NaAlSe2 in C2/c, +1.6% biaxial strain in the (001) plane; HSE06 (remark: without LO-TO splitting); highest zone-center phonon frequency 430 cm-1